DFT results

MgIn2Sn (Cmmm) by r2SCAN -> nearest-neighbour In–In distance 3.16 Å, minimum Mg–Sn interatomic distance 3.16 Å
HfTiFeRu (P4mm) by r2SCAN -> minimum Ti–Fe interatomic distance 2.63 Å, minimum Ti–Ru interatomic distance 2.67 Å, minimum Hf–Fe interatomic distance 2.71 Å